DFT results

[r2SCAN on HSE06 geometries] anatase TiO2, Fe substituting for Ti, charge 0, spin 2, about D2d symmetry, nucleus: O with 1 Fe at 1.83 Å and 2 Ti at 2.01 Å, 1.83 Å from the atom with the most spin, mean of 2 alike: nuclear quadrupole coupling constant of ¹⁷O = -4.01 MHz, net spin within the atom's Voronoi cell = 0.045 electrons